DFT results

hexagonal Gd₅Si₃C in #193 was studied in PBE+U, where its magnetic moment equals 4.04 μ_B/atom.
Within PBEsol, orthorhombic Co₂ZrSnH₆ in #38 (under biaxial strain of +0.8% in the (001) plane) is found to have a magnetic moment of 0.04 μ_B/atom.